Calculated properties

DFT (r2SCAN) gives B2 Fe2 Ta1 in P2_1/m an avg. Bader vol. (Ta) of 12.2 Å^3, an avg. Bader vol. (Fe) of 10.1 Å^3 and an avg. Bader vol. (B) of 8.6 Å^3.
r2SCAN+rVV10 predicts that ordered Ba0.5Ca2.5As2 in C2/m has a bulk modulus of 32 GPa.
r2SCAN+rVV10 gives niobium disulfide in R-3m a magnitude of e²qQ/h at the S site of 2.63 MHz and a frequency of the uppermost S NQR line of 1.32 MHz.
DFT (r2SCAN) predicts that Co3 Ga2 Nd1 in P6/mmm has a volume per atom of 15.3 Å^3/atom.